AM05 predicts that AuIn8 [I4/mmm] has an average DOS within approximately ±0.2 eV of the Fermi level of 0.434 states/eV per atom.
TASK gives AlSiO3 [P-31m] (+1% uniaxial strain along [1-100]) (remark: doubtful) an electron effective mass of 1.29 m_0.
BEEF-vdW gives Ge2 Hf1 Ni2 Si2 Zr3 [Cm] (-1.5% (010) biaxial strain) (remark: doubtful: the average over energy may be far from the value at the Fermi level itself, and can even change the other way) an average DOS within approximately ±0.2 eV of the Fermi level of 0.550 states/eV per atom.
WC gives F8 In1 Na5 [R-3m] (initial structure: R-3m) (remark: doubtful: it includes the strain energy of another functional's geometry) a formation energy from the elements of -2.68 eV per atom.
r²SCAN predicts that M-type LuTaO4 [C2/c] (+0.5% (001) biaxial strain) (remark: doubtful) has an electron effective mass of 1.49 m_0.
LDA predicts that NaCl-type CrC (-2% (001) biaxial strain) has a theoretical energy gap of 0.00 eV.
rev-vdW-DF2 predicts that Br2 Sn1 [Pnma] (+3% uniaxial strain parallel to [001]) has a mean atomic volume of 31.2 Å^3/atom.
GGA-PBEsol predicts that Co4 Fe5 Pt1 [P4/mmm] has a unit cell dimension a of 2.752 Å, a lattice parameter c of 15.11 Å, a density of 10.30 g cm⁻³, a ⟨dNN⟩ of 2.438 Å, a d_min(Pt–first shell) of 2.654 Å and a longest center-to-vertex distance in the Pt coordination polyhedron of 2.752 Å.